First-principles data

Crystal; Space group; Case; Method; Remark; Result
rutile GeO2; P4_2/mnm, No. 136; Fe_Ge, net spin 3 μB at charge +1 and 2 μB at charge 0; HSE06; such values missed their lab check; emission bandwidth at 0 K for electron capture by a center of charge +1 0.51 eV
β-Ga2O3; -; V_O–S_O pair, on the O site with 3 Ga neighbours at a mean 1.91 Å and the O site with 3 Ga neighbours at a mean 1.87 Å, net spin 1 μB at charge +1 and 0 μB at charge 0, in a metastable form at charge +1; HSE06; "one charge is never the lowest (negative U); such values missed their lab check"; emission bandwidth at 0 K for electron capture by a center of charge +1 0.51 eV
zinc-blende GaP; -; Ga_i, net spin 1 μB at charge 0 and 0 μB at charge -1; DD-r2SCAN; "one charge is never the lowest (negative U); such values missed their lab check"; emission bandwidth at 0 K for electron capture by a center of charge 0 0.16 eV
hexagonal La2O3; P-3m1; vanadium (V, which isn't a vacancy) on La's site, net spin 1 μB at charge +1 and 2 μB at charge 0; HISS; "the host also self-traps holes; such values missed their lab check"; emission FWHM at 0 K for hole capture in charge state 0 0.60 eV
4H-SiC; -; V_C–N_C pair, on the hexagonal site of C and the quasi-cubic site of C, net spin 0 μB at charge +3 and 1 μB at charge +2, in a metastable form at charge +2; DD-r2SCAN; "the pair isn't bound at some charges; such values missed their lab check"; "emission bandwidth at 0 K for electron capture by a center of charge +3 0.37 eV; emission FWHM at 0 K for hole capture in charge state +2 0.42 eV"
baddeleyite-type HfO2; -; V_O–Ca_Hf pair, on the O site with 3 Hf neighbours at a mean 2.08 Å, net spin 0 μB at charge 0 and 1 μB at charge -1, in a metastable form at charge -1; r2SCAN; "the host also self-traps holes; such values missed their lab check"; emission FWHM at 0 K for hole capture in charge state -1 0.52 eV
α-Al2O3; -; V_O–Ge_Al pair, net spin 1 μB at charge 0 and 0 μB at charge -1; r2SCAN; such values missed their lab check; emission FWHM at 0 K for hole capture in charge state -1 0.68 eV
diamond (C); -; H_i–As_C pair, net spin 1 μB at charge +1 and 0 μB at charge 0, in a metastable form at charge +1; HSE06; "the pair isn't bound at some charges; such values missed their lab check"; "emission bandwidth at 0 K for electron capture by a center of charge +1 0.41 eV; emission FWHM at 0 K for hole capture in charge state 0 0.36 eV"